Calculated properties

formula	symmetry	theory	bulk elastic modulus [GPa]
Ti4AuC2S	P-6m2	PBEsol	183
monoclinic ordered CaMg<sub>2</sub>Te<sub>0.5</sub>S<sub>2.5</sub>	C2/m	r²SCAN	66
tetragonal ordered In<sub>0.5</sub>Sc<sub>0.5</sub>BN<sub>2</sub>	I-42m	PET-OMAD-S (machine-learned potential)	213
RaAgSF	P4/nmm	PBEsol	59